DFT results

Compound	Symmetry	System	Functional	Remark	Mean electronic dielectric constant ε$_{∞}$	n$_{avg}$ (long-wavelength limit, mean over directions)
BaWSe4	I41/amd	+1% biaxial strain in the (001) plane	DFT-PBEsol	doubtful	5.798	2.408